bare Pd(111), surface Pd atom (bonded to 9 Pd, and to 2 C of the adsorbate; 0.4 Å above the adsorbate-free surface's top heavy atom) beside reacted Mo(CO)6 (split into C5MoO5 (on Pd) and CO (on Pd)), coverage 0.95 per nm² | RPBE ΔSCF on r2SCAN+rVV10 geometries (remark: its lab check passed, but had no case like this; other products may be lower) | binding energy of the Pd 3d5/2 photoemission line (zero at the Fermi level, calibrated using one measured line): 335.60 eV | ΔBE(Pd 3d5/2) vs. the substrate peak: 0.51 eV